First-principles data

rev-vdW-DF2 run on conversion of the ring species cyclo[CH2CH2CH2CH2CH2CH2CHCH]* to cyclo[CH2CH2CH2CHCH2CH2CHCH]* with release of H* onto Rh(100) (remark: this method missed its lab check) finished: activation barrier from the adsorbed reactant = 0.66 eV, energy of the transition state relative to the gas-phase reactant = -1.20 eV
r²SCAN+rVV10 run on O-vacancy defect near the interface of an amorphous Al2O3 film on amorphous SiO2, 0.5 Å into the amorphous SiO2 from interface 1, total charge 0, reaction: the O vacancy + H2 → 2 H on its cations (remark: one path at one site in one model; not checked against measurements) finished: forward barrier = 2.39 eV, reverse barrier = 2.73 eV, reaction energy (final less initial state) = -0.35 eV
RPBE//rev-vdW-DF2 run on dissociation of adsorbed SiCl4 into adsorbed SiCl3 and adsorbed Cl on the Si-terminated (10-12) surface of TaSi2 precovered with 7.9 Cl per nm², 1.53 nm² cell (remark: the layer has a lower arrangement that the search missed; the barrier may be too high, as the path starts above the reactants' lowest state; the surface itself rearranges; counts from the reactant's rearranged layer; the top may be too high, as its layer is in a higher form than the reactant's; may include a further rebuilding of the surface; DFT didn't follow the whole path) finished: energy of the transition state relative to the gas-phase reactant = 3.43 eV, energy of the transition state less that on the clean surface, both relative to the gas = 2.42 eV
DD-RSH-CAM run on luzonite-type AlGa3As4, aluminum-site barium, an ordered alloy (remark: this method missed its lab check on levels) finished: emission width at 300 K (electron capture at charge 0) = 0.32 eV
RPBE//r²SCAN+rVV10 run on clean silicon (111) surface with a 2×2 array of adatoms, reaction GeH3Cl(g) → GeH3* + Cl* (dissociative adsorption; GeH3 goes to the Si rest atom and Cl to the Si adatom) at an adatom and the nearest rest atom (bare Si and bare Si), 1.54 nm² cell (remark: not checked against measurements) finished: adsorption energy before reaction (negative if bound) = 0.09 eV, reaction energy (from the separated reactants to the product) = -1.82 eV
HSE06 run on theta-alumina, pair made of aluminum-site hafnium and hydrogen at an interstitial site, in its lowest form at each charge (remark: the pair may not be bound; not checked against measurements) finished: relaxation volume (charge +2, Fermi level at the valence band top) = 14.7 Å³, relaxation volume (charge +2, Fermi level at the conduction band bottom) = 29.2 Å³, slope of the formation energy with tensile biaxial strain in the (001) plane (charge +2, Fermi level at the valence band top) = -289 meV/%, slope of the formation energy with tensile strain under uniaxial stress along [100] (charge +2, Fermi level at the valence band top) = -74 meV/%
RPBE ΔSCF on r²SCAN+rVV10 geometries run on (2×2)-O/Ru(0001) (0.25 ML, hcp hollow), surface Ru atom (bonded to H and 9 Ru; 1.2 Å below the adsorbate-free surface's top heavy atom; one of 2 alike) beside intact adsorbed ZnEt2, coverage 0.57 per nm² (remark: its lab check passed, but had no case like this; at best metastable, as a reacted form is lower) finished: core-level Ru 3d5/2 binding energy (from the Fermi level, calibrated to one measured line) = 279.58 eV, core-level Ru 3d5/2 binding-energy shift (relative to the substrate's own line) = -0.41 eV
HSE06 run on sinoite (disilicon dinitride oxide), silicon-site vanadium, charge -1, spin 1, about C1 symmetry, nucleus: O with 1 Si at 1.59 Å and 1 V at 1.81 Å, 1.81 Å from the atom with the most spin finished: net p spin on the atom (in its PAW sphere) = -0.003 electrons
optB88-vdW on rev-vdW-DF2 geometries run on bare tetragonal SrTiO3(001), TiO2-ended, ordered monolayer of the amine C10H6F17N (R-NH2 → RNH2*, R = 1H,1H,2H,2H-perfluorodecyl) (remark: not checked against measurements; a small difference, which magnifies errors) finished: reaction energy per added molecule (on going from 1.65 to 2.20 per nm², negative if favourable) = -2.1 eV, reaction energy per added molecule (on going from 2.20 to 3.30 per nm², negative if favourable) = -2.2 eV
DD-r²SCAN run on monoclinic gallium oxide, pair made of gallium-site calcium and gallium-site titanium, in its lowest form at each charge (remark: the supercell may bias an open shell's anisotropy; not checked against measurements) finished: lowest principal value of the elastic dipole (positive if it expands the crystal) (charge +1, Fermi level at the valence band top) = 14.4 eV, middle principal value of the elastic dipole (positive if it expands the crystal) (charge +1, Fermi level at the valence band top) = 18.3 eV, highest principal value of the elastic dipole (positive if it expands the crystal) (charge +1, Fermi level at the valence band top) = 20.8 eV
r²SCAN with semicore states run on amorphous ternary oxide containing indium and gallium in a mole ratio of 1 to 2, O atom (bonded to 1 In and 2 Ga at 1.82 to 2.14 Å), defect-free, quenched sample 4 (remark: such values missed their lab check; a learned potential made the glass) finished: quadrupole coupling C_Q of ¹⁷O = 5.80 MHz
harmonic transition-state theory on r²SCAN+rVV10//rev-vdW-DF2 run on CH3N(CH3)CH2CH2* → CH3N(CH3)CHCH2* + H* on the Al-terminated Ni2Al3(10-11) surface (remark: the same calculation in rev-vdW-DF2 missed its lab check on barriers; the barrier may be too low, as DFT didn't follow the whole path) finished: log10 of the forward rate constant in s⁻¹ (200 °C) = 0.6, log10 of the forward rate constant in s⁻¹ (300 °C) = 3.0, log10 of the forward rate constant in s⁻¹ (400 °C) = 4.8, log10 of the backward rate constant in s⁻¹ (300 °C, per site at unit coverages) = 1.3